| compound | case | functional | remark | s-orbital spin population in the atom's PAW sphere [electrons] | spin-up minus spin-down p occupancy of the atom's PAW sphere [electrons] | d component of the site-projected spin magnetisation (PAW sphere) [electrons] |
|---|---|---|---|---|---|---|
| InGaZnO4 (amorphous) | In atom (neighbours O at 2.04, 2.09, 2.12 and 2.23 Å; nearest metal Ga at 2.95 Å; 2.37 Å from the defect) at an O vacancy (charge +1; the missing O was bonded to 1 In, 1 Ga and 1 Zn; nearest metals Ga at 1.7 Å, Zn at 2.1 Å, In at 2.4 Å, Zn at 3.0 Å and Ga at 3.5 Å) | LAK on r2SCAN geometries | a learned potential made the glass; this form is never the stable one in HSE06 | 0.004 | 0.005 | 0.007 |